Q: What does r²SCAN give for a (010)-oriented surface of HgCd$_2$S$_3$ (space group Cc)?
A: The adsorption energy of whole H2 in r2SCAN is -0.07 eV.

Q: What does r²SCAN give for a (100)-oriented surface of Li$_2$ZnGeTe$_4$ (space group I$\bar{4}$)?
A: The adsorption energy of whole H2 in r2SCAN is -0.22 eV.

Task: estimate the r²SCAN result for a (0001)-oriented surface of YIr$_3$ (space group R$\bar{3}$m).
Answer: adsorption energy of whole H2 in r2SCAN -0.28 eV

Q: What does r²SCAN give for a (11$\bar{1}$)-oriented surface of Co$_4$MnS$_8$ (space group C2/m)?
A: The adsorption energy of whole H2 in r2SCAN is -0.22 eV.

Task: estimate the r²SCAN result for the (001) surface of Hf4N5 (space group I4/m).
Answer: adsorption energy of whole H2 in r2SCAN -0.12 eV

Task: estimate the r²SCAN result for the (100) surface of CrTaO4 (space group I41md).
Answer: adsorption energy of whole H2 in r2SCAN -0.34 eV

Task: estimate the r²SCAN result for a (101)-oriented surface of t-lanthanum orthovanadate.
Answer: adsorption energy of whole H2 in r2SCAN -0.10 eV

Q: What does r²SCAN give for a (001)-oriented surface of Li$_2$Ca$_3$Zn$_2$P$_4$ (space group C2/m)?
A: The adsorption energy of whole H2 in r2SCAN is -0.08 eV.

Q: What does r²SCAN give for a (110)-oriented surface of beta-silver orthovanadate?
A: The adsorption energy of whole H2 in r2SCAN is -0.15 eV.

Q: What does r²SCAN give for a (10$\bar{1}$)-oriented surface of Y$_4$Ga$_2$O (space group P2$_1$/m)?
A: The adsorption energy of whole H2 in r2SCAN is -0.18 eV.

Q: What does r²SCAN give for a (110)-oriented surface of Ag$_2$InGaTe$_4$ (space group I$\bar{4}$)?
A: The adsorption energy of whole H2 in r2SCAN is -0.06 eV.

Task: estimate the r²SCAN result for a (01$\bar{1}$2)-oriented surface of Hf$_3$Zr$_5$N$_8$ (space group R$\bar{3}$m).
Answer: adsorption energy of whole H2 in r2SCAN -0.19 eV